compound & symmetry & functional & result \\
\hline
angelellite (Fe4O3(AsO4)2) & P-1 & r2SCAN+U & stabilization energy of the most stable spin configuration found, collinear or not, relative to the trial's own configuration 0.0 meV per magnetic atom; stabilisation energy of non-collinear magnetic order at fixed crystal structure 0.0 meV per magnetic atom; energy gain of noncollinear order over the lowest collinear state 0.0 meV per magnetic atom; noncoplanar stabilization energy relative to the most stable coplanar or collinear spin configuration 0.0 meV per magnetic atom; ΔE = E(FM) − E(lowest order, noncollinear included) 143 meV per magnetic atom; magnetization allowing for noncollinear spins 0.00 T \\
trigonal Bi2FeO6 & P321 & r2SCAN+U & stabilization energy of the most stable spin configuration found, collinear or not, relative to the trial's own configuration 0.0 meV per magnetic atom; stabilisation energy of non-collinear magnetic order at fixed crystal structure 0.0 meV per magnetic atom; energy gain of noncollinear order over the lowest collinear state 0.0 meV per magnetic atom; noncoplanar stabilization energy relative to the most stable coplanar or collinear spin configuration 0.0 meV per magnetic atom; ΔE = E(FM) − E(lowest order, noncollinear included) 0.0 meV per magnetic atom; magnetization allowing for noncollinear spins 0.45 T \\
monoclinic FeTaTe3 & P21/m & r2SCAN+rVV10 & stabilization energy of the most stable spin configuration found, collinear or not, relative to the trial's own configuration 4.4 meV per magnetic atom; stabilisation energy of non-collinear magnetic order at fixed crystal structure 0.0 meV per magnetic atom; energy gain of noncollinear order over the lowest collinear state 4.4 meV per magnetic atom; ΔE = E(FM) − E(lowest order, noncollinear included) 96 meV per magnetic atom \\
monoclinic RuVTe3 & P21/m & r2SCAN+rVV10 & stabilization energy of the most stable spin configuration found, collinear or not, relative to the trial's own configuration 0.0 meV per magnetic atom; stabilisation energy of non-collinear magnetic order at fixed crystal structure 0.0 meV per magnetic atom; energy gain of noncollinear order over the lowest collinear state 0.0 meV per magnetic atom; noncoplanar stabilization energy relative to the most stable coplanar or collinear spin configuration 0.0 meV per magnetic atom; ΔE = E(FM) − E(lowest order, noncollinear included) 7 meV per magnetic atom; magnetization allowing for noncollinear spins 0.00 T \\
Ruddlesden-Popper Sr3Fe2O6 & - & r2SCAN+U & stabilization energy of the most stable spin configuration found, collinear or not, relative to the trial's own configuration 0.0 meV per magnetic atom; stabilisation energy of non-collinear magnetic order at fixed crystal structure 0.0 meV per magnetic atom; energy gain of noncollinear order over the lowest collinear state 0.0 meV per magnetic atom; noncoplanar stabilization energy relative to the most stable coplanar or collinear spin configuration 0.0 meV per magnetic atom; ΔE = E(FM) − E(lowest order, noncollinear included) 203 meV per magnetic atom; magnetization allowing for noncollinear spins 0.00 T \\